r2SCAN run on monoclinic HfO2 (space group P21/c), Ir on Hf's site, charge -1 (remark: such values missed their lab check, which had only other elements; the frozen core may make Hf's shifts 10 to 20% too large) finished: initial-state Hf 4f core-level binding energy shift relative to the pristine crystal for an atom 3.8 Å from the defect center (higher value of 2 inequivalent site types at that distance) = -0.31 eV
r2SCAN run on HZO (space group Pc, monoclinic), complex of a vacant Zr site and interstitial H, polar o-phase, (001) planes stacked Hf/Zr/Hf/Zr, q = -1 (remark: such values missed their lab check, which had only other elements) finished: initial-state Hf 4f core-level binding energy shift relative to the pristine crystal for an atom 4.0 Å from the defect center = -0.35 eV